1. an O vacancy with added NH near the interface of amorphous Al2O3 on amorphous InGaZnO4, 0.4 Å into the amorphous Al2O3 from interface 2: HISS (remark: one site in one model; includes a wider rearrangement of the stack; an unsure charge correction; a lower structure may be missing; the passivant doesn't stay bonded at the defect; not checked against measurements) passivation reaction energy (negative if exothermic) exchanging atoms with N2 molecules and H2 molecules (Fermi level at mid-gap of amorphous InGaZnO4) 0.19 eV, passivation reaction energy (negative if exothermic) from NH3, releasing H2 (Fermi level at mid-gap of amorphous InGaZnO4) 1.41 eV